NiAs-type PdSb, r2SCAN structure by GGA-PBEsol -> areal ballistic conductance for transport normal to the (0001) plane 0.766 ×10¹⁵ S/m², areal ballistic conductance for transport normal to the (10-10) plane 0.737 ×10¹⁵ S/m², areal ballistic conductance for transport normal to the (11-20) plane 0.761 ×10¹⁵ S/m², areal ballistic conductance for transport normal to the (10-11) plane 0.737 ×10¹⁵ S/m²
FeB-type YNi (Pnma, #62), r2SCAN structure, axes b < c < a by GGA-PBEsol -> areal ballistic conductance for transport normal to the (111) plane 0.521 ×10¹⁵ S/m²
strontium copper germanide SrCu2Ge2 (I4/mmm, #139), r2SCAN structure by LAK -> areal ballistic conductance for transport normal to the (001) plane 0.649 ×10¹⁵ S/m², areal ballistic conductance for transport normal to the (100) plane 0.538 ×10¹⁵ S/m², areal ballistic conductance for transport normal to the (110) plane 0.529 ×10¹⁵ S/m², areal ballistic conductance for transport normal to the (101) plane 0.559 ×10¹⁵ S/m², areal ballistic conductance for transport normal to the (111) plane 0.540 ×10¹⁵ S/m²
FeB-type TiB by TASK (remark: not checked against measurements) -> areal ballistic conductance for transport normal to the (111) plane 0.848 ×10¹⁵ S/m², ⟨G/A⟩ in the ballistic limit, averaged over all plane normals 0.712 ×10¹⁵ S/m²
intermetallic Y2Ni2In (Cmmm, #65), r2SCAN structure, axes c < a < b by GGA-PBEsol -> areal ballistic conductance for transport normal to the (001) plane 0.510 ×10¹⁵ S/m², areal ballistic conductance for transport normal to the (100) plane 0.588 ×10¹⁵ S/m², areal ballistic conductance for transport normal to the (010) plane 0.292 ×10¹⁵ S/m², areal ballistic conductance for transport normal to the (110) plane 0.586 ×10¹⁵ S/m², areal ballistic conductance for transport normal to the (101) plane 0.628 ×10¹⁵ S/m², areal ballistic conductance for transport normal to the (011) plane 0.510 ×10¹⁵ S/m²
lutetium ruthenium boride LuRuB4 (Pbam, #55), r2SCAN structure, axes c < a < b by LAK -> areal ballistic conductance for transport normal to the (111) plane 0.234 ×10¹⁵ S/m²
intermetallic YPtAl (Pnma, #62), r2SCAN structure, axes b < a < c by HSE -> areal ballistic conductance for transport normal to the (111) plane 0.405 ×10¹⁵ S/m²
zirconium palladium hydride Zr2PdH2 (I4/mmm, #139), r2SCAN structure by r²SCAN -> areal ballistic conductance for transport normal to the (001) plane 0.745 ×10¹⁵ S/m², areal ballistic conductance for transport normal to the (100) plane 0.778 ×10¹⁵ S/m², areal ballistic conductance for transport normal to the (110) plane 0.800 ×10¹⁵ S/m², areal ballistic conductance for transport normal to the (101) plane 0.791 ×10¹⁵ S/m², areal ballistic conductance for transport normal to the (111) plane 0.810 ×10¹⁵ S/m²
ordered Mg0.5Zn0.5Ag (Fm-3m, #225), r2SCAN structure by LAK -> areal ballistic conductance for transport normal to the (001) plane 0.851 ×10¹⁵ S/m², areal ballistic conductance for transport normal to the (110) plane 0.836 ×10¹⁵ S/m², areal ballistic conductance for transport normal to the (111) plane 0.877 ×10¹⁵ S/m²
hexagonal ReB2 (P63/mmc), r2SCAN structure by LAK -> areal ballistic conductance for transport normal to the (0001) plane 0.900 ×10¹⁵ S/m², areal ballistic conductance for transport normal to the (10-10) plane 0.460 ×10¹⁵ S/m², areal ballistic conductance for transport normal to the (11-20) plane 0.452 ×10¹⁵ S/m², areal ballistic conductance for transport normal to the (10-11) plane 0.577 ×10¹⁵ S/m²
Ta3Sb (Pm-3n), r2SCAN structure by r2SCAN with spin–orbit coupling -> areal ballistic conductance for transport normal to the (001) plane 0.148 ×10¹⁵ S/m², areal ballistic conductance for transport normal to the (110) plane 0.152 ×10¹⁵ S/m², areal ballistic conductance for transport normal to the (111) plane 0.161 ×10¹⁵ S/m²
C49 HfSi2 (Cmcm, #63), r2SCAN structure, axes c < a < b by LAK -> areal ballistic conductance for transport normal to the (001) plane 0.423 ×10¹⁵ S/m², areal ballistic conductance for transport normal to the (100) plane 0.368 ×10¹⁵ S/m², areal ballistic conductance for transport normal to the (010) plane 0.224 ×10¹⁵ S/m², areal ballistic conductance for transport normal to the (110) plane 0.362 ×10¹⁵ S/m², areal ballistic conductance for transport normal to the (101) plane 0.391 ×10¹⁵ S/m², areal ballistic conductance for transport normal to the (011) plane 0.416 ×10¹⁵ S/m²
LaGa6 (P4/nbm), r2SCAN structure by HSE -> areal ballistic conductance for transport normal to the (001) plane 0.149 ×10¹⁵ S/m², areal ballistic conductance for transport normal to the (100) plane 0.262 ×10¹⁵ S/m², areal ballistic conductance for transport normal to the (110) plane 0.295 ×10¹⁵ S/m², areal ballistic conductance for transport normal to the (101) plane 0.232 ×10¹⁵ S/m², areal ballistic conductance for transport normal to the (111) plane 0.267 ×10¹⁵ S/m²
sodium palladium hydride Na2PdH2 (I4/mmm, #139), r2SCAN structure by r2SCAN with spin–orbit coupling -> areal ballistic conductance for transport normal to the (001) plane 0.0246 ×10¹⁵ S/m², areal ballistic conductance for transport normal to the (100) plane 0.112 ×10¹⁵ S/m², areal ballistic conductance for transport normal to the (110) plane 0.117 ×10¹⁵ S/m², areal ballistic conductance for transport normal to the (101) plane 0.107 ×10¹⁵ S/m², areal ballistic conductance for transport normal to the (111) plane 0.115 ×10¹⁵ S/m²
rocksalt YTe, r2SCAN structure by r²SCAN (remark: without dispersion, so weakly bound layers or chains may lie too far apart; the lattice has imaginary phonons at 295 K in one or more functionals) -> areal ballistic conductance for transport normal to the (001) plane 0.562 ×10¹⁵ S/m², areal ballistic conductance for transport normal to the (110) plane 0.627 ×10¹⁵ S/m², areal ballistic conductance for transport normal to the (111) plane 0.656 ×10¹⁵ S/m²
LiRhGa2 (Fm-3m) by r²SCAN (remark: not checked against measurements) -> areal ballistic conductance for transport normal to the (001) plane 0.932 ×10¹⁵ S/m², areal ballistic conductance for transport normal to the (110) plane 0.890 ×10¹⁵ S/m², areal ballistic conductance for transport normal to the (111) plane 0.924 ×10¹⁵ S/m², ⟨G/A⟩ in the ballistic limit, averaged over all plane normals 0.915 ×10¹⁵ S/m²
antifluorite Rh2P by RPBE (remark: not checked against measurements) -> areal ballistic conductance for transport normal to the (001) plane 0.780 ×10¹⁵ S/m², areal ballistic conductance for transport normal to the (110) plane 0.750 ×10¹⁵ S/m², areal ballistic conductance for transport normal to the (111) plane 0.761 ×10¹⁵ S/m², ⟨G/A⟩ in the ballistic limit, averaged over all plane normals 0.761 ×10¹⁵ S/m²
Zr2Al (I4/mcm), r2SCAN structure by r²SCAN -> areal ballistic conductance for transport normal to the (001) plane 0.640 ×10¹⁵ S/m², areal ballistic conductance for transport normal to the (100) plane 0.496 ×10¹⁵ S/m², areal ballistic conductance for transport normal to the (110) plane 0.501 ×10¹⁵ S/m², areal ballistic conductance for transport normal to the (101) plane 0.650 ×10¹⁵ S/m², areal ballistic conductance for transport normal to the (111) plane 0.622 ×10¹⁵ S/m²
LiIrIn2 (Fm-3m) by r²SCAN (remark: not checked against measurements) -> areal ballistic conductance for transport normal to the (001) plane 0.780 ×10¹⁵ S/m², areal ballistic conductance for transport normal to the (110) plane 0.759 ×10¹⁵ S/m², areal ballistic conductance for transport normal to the (111) plane 0.771 ×10¹⁵ S/m², ⟨G/A⟩ in the ballistic limit, averaged over all plane normals 0.770 ×10¹⁵ S/m²
intermetallic LaPt (Cmcm, #63), r2SCAN structure, axes a < c < b by LAK -> areal ballistic conductance for transport normal to the (001) plane 0.793 ×10¹⁵ S/m², areal ballistic conductance for transport normal to the (100) plane 0.631 ×10¹⁵ S/m², areal ballistic conductance for transport normal to the (010) plane 0.548 ×10¹⁵ S/m², areal ballistic conductance for transport normal to the (110) plane 0.640 ×10¹⁵ S/m², areal ballistic conductance for transport normal to the (101) plane 0.746 ×10¹⁵ S/m², areal ballistic conductance for transport normal to the (011) plane 0.759 ×10¹⁵ S/m²
palladium antimonide Pd2Sb (Cmc21, #36), r2SCAN structure, axes a < c < b by GGA-PBEsol -> areal ballistic conductance for transport normal to the (001) plane 0.258 ×10¹⁵ S/m², areal ballistic conductance for transport normal to the (100) plane 0.287 ×10¹⁵ S/m², areal ballistic conductance for transport normal to the (010) plane 0.261 ×10¹⁵ S/m², areal ballistic conductance for transport normal to the (110) plane 0.286 ×10¹⁵ S/m², areal ballistic conductance for transport normal to the (101) plane 0.282 ×10¹⁵ S/m², areal ballistic conductance for transport normal to the (011) plane 0.262 ×10¹⁵ S/m²
rhenium cobalt boride ReCoB (Pnma, #62), r2SCAN structure, axes b < a < c by r²SCAN -> areal ballistic conductance for transport normal to the (001) plane 0.497 ×10¹⁵ S/m², areal ballistic conductance for transport normal to the (100) plane 0.393 ×10¹⁵ S/m², areal ballistic conductance for transport normal to the (010) plane 0.755 ×10¹⁵ S/m², areal ballistic conductance for transport normal to the (110) plane 0.683 ×10¹⁵ S/m², areal ballistic conductance for transport normal to the (101) plane 0.442 ×10¹⁵ S/m², areal ballistic conductance for transport normal to the (011) plane 0.705 ×10¹⁵ S/m²
intermetallic RhBe (Pm-3m, #221) by r²SCAN (remark: not checked against measurements) -> areal ballistic conductance for transport normal to the (001) plane 1.35 ×10¹⁵ S/m², areal ballistic conductance for transport normal to the (110) plane 1.37 ×10¹⁵ S/m², areal ballistic conductance for transport normal to the (111) plane 1.39 ×10¹⁵ S/m², ⟨G/A⟩ in the ballistic limit, averaged over all plane normals 1.37 ×10¹⁵ S/m²
intermetallic Hf2Ga (I4/mcm, #140), r2SCAN structure by r2SCAN with spin–orbit coupling -> areal ballistic conductance for transport normal to the (001) plane 0.758 ×10¹⁵ S/m², areal ballistic conductance for transport normal to the (100) plane 0.508 ×10¹⁵ S/m², areal ballistic conductance for transport normal to the (110) plane 0.502 ×10¹⁵ S/m², areal ballistic conductance for transport normal to the (101) plane 0.713 ×10¹⁵ S/m², areal ballistic conductance for transport normal to the (111) plane 0.678 ×10¹⁵ S/m²